DFT results

According to rVV10, 2H-VTe$_{2}$ (#194) (keeping the TaTe$_{2}$ lattice) has a net spin moment of 0.3 μB/atom.